First-principles data

Compound & System & Theory & Quadrupole coupling eQVzz/h of ²⁷Al [MHz] & Field-gradient asymmetry η & Net spin on the atom (in its Voronoi cell) [electrons] & Net s spin on the atom (in its PAW sphere) [electrons] & Net p spin on the atom (in its PAW sphere) [electrons] & Net d spin on the atom (in its PAW sphere) [electrons] \\
\hline
aluminium nitride & calcium-silicon pair (Ca$_{Al}$–Si$_{Al}$), charge +1, spin 1/2, about C1 symmetry, nucleus: Al with 4 N at 1.86 to 1.90 Å, 1.9 Å from the atom with the most spin, the lower in isotropic coupling's size of 2 such & HSE06 & 6.50 & 0.66 & -0.004 & -0.003 & -0.006 & 0.003 \\